Computed values

Formula; Symmetry; System; experiment; Theory; Remark; Result
Al1 In1 N6 Sc4; Pmm2; V_N^0 (site 4 of 6), 48-atom cell; -; GGA-PBEsol; doubtful; calculated largest energy gap near the Fermi level 0.392 eV
Al2 As2 Sr1; R-3m; V_Al^0, 35-atom cell; -; HSE; -; "calculated largest energy gap near the Fermi level 0.721 eV; calculated highest occupied to lowest unoccupied eigenvalue gap 0.000 eV"
Hf2 S6 Ti1; -; S_Hf^0 in a sheet, 36-atom cell; -; HISS; -; "calculated largest energy gap near the Fermi level 2.304 eV; calculated highest occupied to lowest unoccupied eigenvalue gap 2.304 eV"
Ag2 In2 S3 Se1; C2; Ga_In, 1 in 12; -; GGA-PBEsol; -; "calculated largest energy gap near the Fermi level 0.208 eV; calculated highest occupied to lowest unoccupied eigenvalue gap 0.208 eV"
Cu1 K6 O8 Si2; P-1; -; -; r2SCAN+D4; -; "calculated largest energy gap near the Fermi level 1.473 eV; calculated highest occupied to lowest unoccupied eigenvalue gap 1.473 eV"
Hf1 S1 Se3 Sn1; -; S_Sn^0 in a sheet, 24-atom cell; -; r²SCAN; -; "calculated largest energy gap near the Fermi level 0.928 eV; calculated highest occupied to lowest unoccupied eigenvalue gap 0.928 eV"
β-Ga2O3; C2/m; As_Ga (4-fold site), 1 in 12; undoped Ga2O3 (C2/m): band gap 4.9 eV (bulk); DD-r2SCANH; -; "calculated largest energy gap near the Fermi level 4.095 eV; calculated highest occupied to lowest unoccupied eigenvalue gap 4.095 eV"
Fe1 O5 Ti2; P-1; S_O (next to 2 Fe and 2 Ti), 1 in 20; -; GGA-PBEsol; doubtful: it relaxed to a cell whose proportions differ from the given one's by over 8%; "calculated largest energy gap near the Fermi level 0.267 eV; calculated highest occupied to lowest unoccupied eigenvalue gap 0.017 eV"